Computed values

| Compound | Space group | Functional | Lowest zone-centre optic mode frequency (negative when imaginary) [cm-1] |
|---|---|---|---|
| monoclinic Co₂PdPt | P2₁/m | MACE-MPA-0 (machine-learned potential) | 67.74 |